Computed values

TaPd6Zn in P4/mmm, tetragonal, neutral vacant Zn site, 32-atom supercell, referenced to the pure elements | r²SCAN | defect formation enthalpy ΔHf: 2.6 eV